Simulation summary

Compound & Space group & Case & Functional & Remark & Result \\
\hline
HfO2 & Pca21 & C on O's site, charge -1, spin 1/2, on the O site with 4 Hf at a mean 2.18 Å, about C1 symmetry, nucleus: Hf with 6 O at 2.04 to 2.28 Å and 1 C at 2.19 Å, 2.19 Å from the atom with the most spin & DD-PBE0 on HSE06 geometries & the electron may be partly the host's own & net unpaired spin inside the atomic Voronoi polyhedron 0.058 electrons \\
polar orthorhombic (Pca21) HfO2 with Sm on 6.25% of the cation sites and compensating vacancies on 1.56% of the O sites & - & stress-free, one quasi-random Hf30Sm2O63 cell, uniform polarization reversal with oxygen crossing the cation planes, through Pbcm & HSE06 on r2SCAN+rVV10 geometries & 4f levels left out & calculated E$_{g}$ (at the transition state) 4.87 eV \\
the aqueous cleavage of the Si-O bond of Si(OH)2F-OSiH3 (a cluster model of SiO2) by acetic acid & - & 3 further explicit waters, etchant at 1 mol/L, associative path & ωB97M-V/SMD//B3LYP-D4 & this method missed its lab check & gas-phase electronic component of the free-energy barrier at 25 °C -0.9 kJ/mol; implicit solvation term in ΔG‡ (25 °C) 9.4 kJ/mol; ΔZPE term of the free-energy barrier ΔG‡ at 25 °C 10.3 kJ/mol; thermal enthalpy contribution to ΔG‡ at 25 °C -3.1 kJ/mol; entropic contribution (−TΔS‡) to the Gibbs free energy of activation at 25 °C 61.0 kJ/mol \\
am-InGaZnO$_{4}$ with a surface OH concentration of 6.9 per nm² & - & surface O atom (bonded to Ga and 2 Zn; accepting an H bond from O; 2.9 Å below the adsorbate-free surface's top heavy atom) beside intact adsorbed SiMe2(NMe2)2, coverage 0.86 per nm² & HSE06 ΔSCF on r2SCAN+rVV10 geometries & its lab check passed, but had no case like this; one small patch, and a learned potential made the glass; the surface is metastable, as it has a lower form; a bond of the surface opens & binding energy E$_{b}$ of the oxygen 1s level with respect to the vacuum level of the surface without adsorbates (calibrated to one measured line) 535.06 eV; O 1s chemical shift referenced to the substrate's own O 1s line 0.52 eV \\
Nb1 Si2 & P6$_{2}$22 & freestanding 0.37 nm (10$\bar{1}$0) film, 5 atomic layers, both faces Si-terminated and cut 0.66 Å above the next Si layer & PBEsol on rescaled r2SCAN geometries & - & g(E$_{F}$), electronic density of states per atom at the Fermi level 0.450 states/(eV atom) \\
cyclo-C(CHCH)CCHCHCHCH adsorption structure on Mo(321) & - & - & RPBE//rev-vdW-DF2 & the same calculation in rev-vdW-DF2 missed its lab check & formation energy relative to CH$_{4}$(g) and H$_{2}$(g) 9.25 eV \\
gaseous WOF4 & - & name: tetrafluorooxotungsten & ωB97X-D3(BJ) & - & distance between the tungsten and oxygen atoms 1.665 Å; W–F distance (center to ligand) 1.851 Å; smallest F–W–F bond angle 86 deg; θ$_{max}$(F–W–F) 150 deg; fluorine–tungsten–oxygen angle 105 deg \\
sapphire (Al$_{2}$O$_{3}$) & - & point defect Ge$_{Al}$, charge 0, spin 1/2, about C3 symmetry, nucleus: Al with 6 O at 1.86 to 1.97 Å, 2.75 Å from the atom with the most spin & r2SCAN on HSE06 geometries & this charge is never the stable one; the isotropic part lacks core polarization & ²⁷Al isotropic hyperfine coupling constant -3.33 MHz; b(²⁷Al) = (A$_{∥}$ − A$_{iso}$)/2 0.56 MHz \\
the gas-phase reaction Rh(iPr-amd)(chd) → Rh(chd) + iPr-amd & - & chd: 1,3-cyclohexadiene, iPr-amd: N,N'-diisopropylacetamidinato & a collision-limit estimate on r2SCAN-D4//PBE0-D3(BJ) & not checked against measurements; a structure keeps a stray imaginary mode & log10 of an upper bound on the high-pressure rate constant in s⁻¹ at 200 °C -24.4; log10 of an upper bound on the high-pressure rate constant in s⁻¹ at 300 °C -16.4; log10 of an upper bound on the high-pressure rate constant in s⁻¹ at 400 °C -10.8 \\
β-Si3N4 & P63/m & interstitial Rh, net spin 0 μB at charge -1 and 1 μB at charge -2 & r2SCAN & one charge is never the lowest (negative U); from an extrapolated curve; such values missed their lab check & Franck–Condon relaxation energy in charge state -2 after a vertical transition from charge state -1 0.93 eV; Huang–Rhys factor S for relaxation in charge state -2 from the geometry of charge state -1 20 \\
charge-compensated Gd/Si co-doped polar orthorhombic ZrO$_{2}$ (Pca2_1) with Gd on 6.25% and Si on 3.12% of cation sites and vacancies on 1.56% of O sites & - & stress-free, one quasi-random Zr29Gd2SiO63 cell & r2SCAN & - & mean strain-clamped static permittivity, electronic plus ionic 28.0; static dielectric constant along the long a axis at fixed strain 22.1; ε$_{22}$(0), electronic plus ionic, at fixed strain 29.0; static relative permittivity ε$_{r}$ along the polar c-axis at constant strain 33.0 \\
substitutional Si on one Al site 5.3 Å below the Al-terminated Al$_{3}$Ta(110) surface & - & - & r2SCAN+rVV10 on rescaled rev-vdW-DF2 geometries & the same calculation in rev-vdW-DF2 missed its lab check on pure metals & substitution energy of Si for Al relative to bulk Si and bulk Al 0.30 eV \\
clean tungsten (110) surface & - & reaction Hf(NMe2)4 → Hf(NMe2)3* + NMe2* (Hf(NMe2)4 = tetrakis(dimethylamido)hafnium) at a full inhibitor layer of butyl(dimethylamino)dimethylsilane (bound by SiMe2(nBu)(NMe2) → SiC8H20N* + ½ H2; 2.0 per nm²), 1.48 nm² cell & optB88-vdW//r2SCAN+rVV10 & not checked against measurements; a product has no bond to the surface, and might desorb & energy of the adsorbed products relative to the separated reactants 0.61 eV \\
monoclinic (P21/c) ZrO2 with Gd on 3.12% of the cation sites and F on 1.56% of the anion sites & - & stress-free, one quasi-random Zr31GdO63F cell & HSE06 & - & mean strain-clamped static permittivity, electronic plus ionic 19.2; lowest principal low-frequency permittivity at constant strain, electronic plus ionic 16.2; intermediate principal clamped static permittivity ε^S 19.9; largest principal low-frequency dielectric constant, clamped (fixed strain) 21.4 \\
gas-phase dissociative ionization e⁻ + AlCl2(NMe3) → AlCl(NMe3)⁺ + Cl + 2 e⁻ & - & - & PBE0-D3(BJ)//ωB97X-D3(BJ) & not checked against measurements & thermochemical threshold at 0 K 10.61 eV \\
Si & - & (v$_{Si}$ + Sn$_{Si}$) complex, charge -1, spin 1/2, about C2h symmetry, nucleus: Si with 4 Si at 2.35 to 2.36 Å, 3.89 Å from the atom with the most spin, mean of 4 alike & HSE06 & sensitive to the k-mesh; the isotropic part lacks core polarization & smallest-magnitude principal value of the ²⁹Si hyperfine tensor -6.72 MHz; median-magnitude eigenvalue of A(²⁹Si) -7.03 MHz; ²⁹Si principal hyperfine coupling constant of largest magnitude -13.6 MHz \\
VN(110)/wz-AlN(0001)/VN(110) stack in short circuit & - & 8 cation planes thick, rock-salt VN strained to fit the film, abrupt single-domain model & r2SCAN+rVV10 & not checked against measurements; the electrode is strained by up to 7.3%; an electrode reconstructed & normal component of the electric field within the film (negative if directed against the polarisation) -3.0 MV/cm \\
clean AlN(10$\bar{1}$0) surface & - & ordered monolayer of the thiol C8H18S (R-SH → RS* + H*, R = octyl, H* on a surface anion), 3.24 molecules per nm², 1 per cell & BEEF-vdW on rev-vdW-DF2 geometries & not checked against measurements & monolayer formation energy per molecule from the uncoated substrate and the vapor (negative values favorable) -3.35 eV \\
5-atom gold nucleus on the clean TiN(100) surface & - & lowest flat-lying form & r2SCAN+rVV10 & - & shortest Au-Au distance in the cluster 2.64 Å; shortest interatomic distance to Ti in the surface 2.62 Å; sum of the Bader charges of the cluster atoms -1.75 e; m$_{s}$ of the cluster (Hirshfeld, net) 0.0 μB; adhesion energy from a single-point free-cluster reference at the supported geometry (positive if bound) 8.53 eV \\
α-PbO$_{2}$ phase of TiO$_{2}$ with 1 Nd substituting for Ti and 1 F for O per 8-formula-unit cell & - & lowest arrangement found, stress-free, space group P1 & HSE06 on r2SCAN+rVV10 geometries & not checked against measurements; the α-PbO2-type cell is partly reconstructed; the α-PbO2-type cell's phonons weren't tested; 4f levels left out & calculated E$_{g}$ 4.21 eV \\
clean ruthenium (0001) surface & - & reaction Ru(EtCp)2 → C14H17Ru* + H* (by C-H scission; Ru(EtCp)2 = bis(ethylcyclopentadienyl)ruthenium) at a full inhibitor layer of pentanenitrile (bound by BuCN → C5H8N* + ½ H2; 2.5 per nm²), 1.57 nm² cell, gas at 10 Pa & transition-state theory on optB88-vdW//r2SCAN+rVV10 & not checked against measurements; an unconfirmed saddle; assumes that the H is carried off; with estimated vibrations & log₁₀ of the net reaction rate per surface site (s⁻¹) at 150 °C, side reactions ignored 1.2; log₁₀ of the net reaction rate per surface site (s⁻¹) at 250 °C, side reactions ignored 0.6; log₁₀ of the net reaction rate per surface site (s⁻¹) at 350 °C, side reactions ignored 0.3 \\
Ga1 P1 & - & point defect H$_{i}$, charge +1, no free-carrier scattering, 1e20 defects/cm³ & r2SCAN + T-matrix and Boltzmann transport & this method missed its lab check on dopants that give free carriers; the defect's scattering is probably a little low; rough, as an atom is too loosely held to be harmonic & average phonon-defect scattering rate at 0.5 THz due to force-constant changes only 0.049 ns⁻¹; average phonon-defect scattering rate at 1 THz due to force-constant changes only 1.1 ns⁻¹; average phonon-defect scattering rate at 1.5 THz due to force-constant changes only 13 ns⁻¹; average phonon-defect scattering rate at 2 THz due to force-constant changes only 130 ns⁻¹; average phonon-defect scattering rate at 3 THz due to force-constant changes only 47 ns⁻¹ \\
amorphous SiO2 with one OH group to six Si (modelled as Si36O75H6) & - & reaction Si-OH + NH3 → Si-NH2 + H2O of one molecule with one Si-OH bond, at one 1.61 Å bond picked as typical, with the attacked Si bonded to 4 O, and the leaving O to 1 H and 1 Si at an angle of 125° to the bond & PBE0-D3(BJ) on r2SCAN+rVV10 geometries & barely checked against measurements; the glass is a bond-switching model; probably about 0.2 eV too low, to judge by coupled cluster on molecules & transition-state energy relative to the gas-phase molecule and pristine glass 1.27 eV; activation barrier ΔE‡ referenced to the molecule's most stable precursor state at the bond 1.38 eV \\
pair of neutral Be and Cs atoms in vacuum & - & lowest electronic state found, positive if the Cs end is positive & scalar-relativistic r2SCAN & - & dipole moment at a separation of 1.5 Å 4.93 D; dipole moment at a separation of 1.6 Å 5.35 D; dipole moment at a separation of 1.8 Å 5.95 D; dipole moment at a separation of 2 Å 6.29 D; dipole moment at a separation of 2.2 Å 7.25 D; dipole moment at a separation of 2.4 Å 7.36 D \\